Computed values

PBEsol on HSE06 geometries gives interstitial Ga in InGaZnO4 in P2/m (Ga and Zn ordered in rows, charge +2, spin 1/2, about Cs symmetry, nucleus: In with 4 O at 2.07 to 2.12 Å, 2 Ga at 2.47 to 2.92 Å and 2 Zn at 2.89 Å, part of the defect and with the most spin) (remark: this charge is never the stable one; the isotropic part lacks core polarization) a Fermi contact hyperfine parameter a of ¹¹⁵In of 2608 MHz and a ¹¹⁵In dipolar hyperfine coupling T (A∥ = A<sub>iso</sub> + 2T) of 44.9 MHz. dielectric-dependent range-separated hybrid r2SCAN gives N on Se's site beside a vacancy of Se in the same plane in free-standing monolayer 2H-WSe2 a stable charge state at midgap Fermi level of -1 e, a most positive stable charge state of 1 e and a q<sub>min</sub> (stable charge states) of -1 e.